CaPt2Si2 (space group I4/mmm) / r2SCAN meta-GGA / density 9.27 g/cm³ / energy above competing phases 52 meV/atom / cohesive energy 5.52 eV/atom / states at Fermi level 0.47 per eV per atom
Li₂CuGe (space group F4̄3m) / isotropic Eliashberg theory in PBEsol / superconducting temperature by isotropic Eliashberg theory 0.0 K
KPt₂P₂ (space group I4/mmm) / r2SCAN meta-GGA / net moment 0.00 μB per atom
Rb₃BaSbTe (space group P6̄m2) / HSE06 hybrid DFT / calculated least direct gap 1.52 eV
quaternary Heusler MnCoNiSn / r2SCAN meta-GGA / volume 13.8 Å³ per atom
Ca₂Ir₂Ge (space group C2/m) / r2SCAN meta-GGA / net moment 0.00 μB per atom
TiNbPS (space group P3m1) / r2SCAN meta-GGA / volume 15.5 Å³ per atom
Rh3PtPbSb3 (space group P3m1) / r2SCAN meta-GGA / volume 19.9 Å³ per atom
CaSnS₂ (space group I4₁/amd) / r2SCAN, averaged at 300 K / mean hole mass 0.15 mₑ
Er₇Ni₂Te₂ (space group Imm2) / r2SCAN meta-GGA (remark: 4f moments left out) / largest atomic moment 0.03 μB / magnetisation 0.02 T / size of the spin polarisation at Fermi level 8 %
Pd₂ICl₃ (space group P1), temperature: 300, bands: hse06, doping: 19 / Boltzmann transport at a constant relaxation time (r2SCAN's bands fitted to HSE06's, with spin-orbit coupling) / Seebeck coefficient with 10¹⁹ holes per cm³ at 300 K from the bands alone 365 μV/K / conductivity mass with 10¹⁹ holes per cm³ at 300 K 1.33 mₑ / complexity factor with 10¹⁹ holes per cm³ at 300 K 1.5 / peak power factor with holes at 300 K for 10 fs 7.0 μW/(cm K²) / peak power factor with holes at 300 K for 10 fs along the best axis 14.6 μW/(cm K²) / ratio of the best axis's peak power factor with holes at 300 K to the worst axis's at that doping 10.7
ScNi₂GaAl₄ (space group I4/mmm) / DFT (PBEsol) / resistivity at 300 K 10.7 μΩ cm
TiCoNiBe₃ (space group P6̄m2) / r2SCAN meta-GGA / volume 10.2 Å³ per atom
MgHf₂RuRh₂ (space group P4/mmm) / DFT (PBEsol) / resistivity at 300 K of a square wire 8 nm wide 58.1 μΩ cm
(S₂Cl₂)(I₂) (space group C2/c) / r2SCAN meta-GGA / field gradient Vzz at Cl 37.90 10²¹ V/m² / asymmetry η of the gradient at Cl 0.09 / quadrupole resonance frequency of ³⁵Cl 37.49 MHz / quadrupole coupling of ³⁵Cl 74.87 MHz
ZrPtSi (space group Pnma) / r2SCAN meta-GGA / net moment 0.00 μB per atom